{"compound": "(001) CaNiBN surface", "space_group": "P4/nmm, No. 129", "system": "no spin", "method": "DFT-r2SCAN", "vacuum work function [eV]": 1.7}
{"compound": "Mo2C", "space_group": "P-31m", "system": "(10-11) surface", "method": "DFT-r2SCAN", "vacuum work function [eV]": 3.7, "measured": "Mo2C (phase not stated): work function 4.74 eV"}
{"compound": "(100) Ni5Os2 surface", "space_group": "C2/c, No. 15", "system": "no spin", "method": "DFT-r2SCAN", "vacuum work function [eV]": 4.7}
{"compound": "Ag6VF12", "space_group": "R-3", "system": "(01-12) surface", "method": "DFT-r2SCAN", "vacuum work function [eV]": 6.5}